Calculated properties

compound & symmetry & functional & remark & energy of formation [eV/atom] \\
\hline
AlB$_4$N$_3$P$_2$ & R3m & vdW-DF-cx & doubtful: it includes the strain energy of another functional's geometry & -0.71 \\
indium gallium silicide InGa$_2$Si & Pmmm & HSE06 & doubtful: it includes the strain energy of another functional's geometry & 0.23 \\
SrTe3 & P4/mbm & WC & - & -0.82 \\
intermetallic ScNb$_2$Al & P4/mmm & optB86b-vdW & - & -0.15 \\
CaZn$_3$S$_2$Se$_2$ & R3m & r2SCAN & - & -1.11 \\
ThCs$_2$Br$_5$I & I4mm & PBEsol & - & -1.92 \\
In3AlP4 & R3m & MS-PBEl & - & -0.32 \\
TaNb2P3 & I41md & MACE-MPA-0 (machine-learned potential) & - & -0.94 \\
Au$_2$HgSiSSe$_3$ & Cm & TPSS & doubtful: it includes the strain energy of another functional's geometry & -0.12 \\
zirconium aluminum boride Zr$_4$AlB$_7$ & P$\bar{6}$m2 & r2SCAN & - & -0.84 \\
Hf2TaAlC4 & Pmmm & r2SCAN+SOC & - & -0.65 \\
AgAlO$_2$ (silver aluminate) & I$\bar{4}$2d & HSE06 & doubtful: it includes the strain energy of another functional's geometry & -2.02 \\